Calculated properties

tetragonal Pd2In3 (P4/mbm, #127) / HSE06 hybrid DFT / density of electronic states g(E) within roughly 0.2 eV on either side of the Fermi level 0.303 states/eV per atom
(0 1 0) monoclinic Mn2TiS4 surface (C2/m, #12), d_slab = 8.2 Å / BEEF-vdW / density of electronic states g(E) within roughly 0.2 eV on either side of the Fermi level 0.592 states/eV per atom / spin polarization ratio near the Fermi energy 2.92 % / largest single-site spin moment (m_max) 3.373 μ_B